Computed values

## α-cristobalite SiO2(101) at a hydroxyl coverage of 4.9 nm⁻² (one OH per silanol Si), reaction Y-O-H* + AlMe3 → Y-O-AlMe2* + CH4 (next cycle's ligand exchange; following O-H* + YCp3 → O-Y(C5H5)2* + CpH and then O-Y(C5H5)2* + H2O → O-Y(C5H5)(OH)* + CpH and then O-Y(C5H5)(OH)* + H2O → O-Y(OH)2* + CpH; the grafted Y is bonded to three O and one OH of the surface), slab area 1.63 nm² per cell
RPBE//r²SCAN+rVV10 results
remark: not checked against measurements; a surface group had already gained or lost an atom, unlike in the equation; the starting fragment isn't quite the equation's
adsorption energy before reaction (negative if bound): -1.03 eV
reaction energy (from the separated reactants to the separated products): -1.92 eV
reaction energy (from the separated reactants to the adsorbed products, before desorption): -1.88 eV
desorption energy of the gaseous product: -0.04 eV

## Si(110) with all top-layer Si atoms singly H-terminated, reaction Si-H* + InMe3 → Si-InMe2* + CH4 (ligand exchange on a hydrogen-ended surface), slab area 1.25 nm² per cell
HSE06-D3(BJ)//r²SCAN+rVV10 with a ωB97M-V cluster correction results
remark: not checked against measurements
adsorption energy before reaction (negative if bound): -0.52 eV
reaction energy (from the separated reactants to the separated products): -1.20 eV
reaction energy (from the separated reactants to the adsorbed products, before desorption): -1.32 eV
desorption energy of the gaseous product: 0.12 eV